Computed values

Calculations on Co7Cu2Y3 (space group R-3m) with DFT-r2SCAN (remark: metallic, and in good metals electrons carry most of the heat) yield a ratio of bulk to shear moduli (K/G) of 4.50, a P-wave velocity VP of 4.57 km s⁻¹, a sound velocity vT (shear mode) of 1.89 km s⁻¹, a Debye sound velocity vD of 2.14 km s⁻¹, a ΘD of 259 K and a κ_min of 0.77 W/(m·K). With DFT-r2SCAN, we obtain for As2PtSc6 (space group P-62m) a 4p orbital population per As atom (occupied states) of 4.1 and a band center ε_4p − EF of occupied As states of -3.70 eV. With DFT-r2SCAN, we obtain for AuPd6Sb2 (space group C2/m) a real permittivity ε′ at 633 nm of -4.6 and an ε″(633 nm) of 15. Calculations on C19H13ClO (space group Pc) with DFT-HSE06 yield a computed minimum direct band gap of 2.87 eV and a computed Eg^SOC of 2.84 eV. Calculations on Al4IrNi2Ru (space group R-3m) with DFT-r2SCAN yield a net spin magnetic moment including spin–orbit interaction of 0.33 μB per formula unit. Calculations on AgIr2Y2 (space group Immm) with DFT-r2SCAN yield a bare plasma frequency ωpl of 4.10 eV, a root-mean-square Fermi velocity of 5.25 ×10⁵ m/s, a bulk resistivity × electron mean free path of 16.5 ×10⁻¹⁶ Ω m², a smallest intraband plasma frequency of 3.72 eV, a highest plasma frequency ωp in any direction of 4.72 eV and a ρ × λ (best axis) of 13.0 ×10⁻¹⁶ Ω m². Calculations on Cu3La2Pt (space group Fmmm) with DFT-r2SCAN yield an E_f of -0.51 eV per atom. Calculations on Ga16Rh7Sc6 (space group Fm-3m) with DFT-r2SCAN yield a small-sphere absorption in water over the 400–700 nm range of 18 μm²/μm³ and a small-sphere absorption in water over the 700–1350 nm range of 6.0 μm²/μm³. Calculations on Se4TiTl4 (space group P21/c) with r2SCAN+rVV10 yield a 6s orbital population per Tl atom (occupied states) of 1.8, a VBM-referenced center of mass of the occupied Tl 6s partial DOS of -4.07 eV, a 6p orbital population per Tl atom (occupied states) of 1.0, a 3d orbital population per Ti atom (occupied states) of 2.7, a VBM-referenced center of mass of the occupied Ti 3d partial DOS of -1.51 eV and a 4p orbital population per Se atom (occupied states) of 4.5. Calculations on Pd8AgZn2 (space group C2/m) with DFT-r2SCAN yield a cell volume per atom of 14.8 Å3/atom. With DFT-r2SCAN, we obtain for CaIn5Ir (space group P4/mmm) an EFG tensor eigenvalue Vzz for Ca of 0.35 ×10²¹ V/m², a calcium electric field gradient (EFG) asymmetry parameter of 0.00, a size of the Ca NMR quadrupolar coupling CQ of 0.342 MHz and a highest NQR transition frequency for Ca of 0.073 MHz. Calculations on CaCuSi (space group P63/mmc) with DFT-r2SCAN yield an incompressibility of 69 GPa.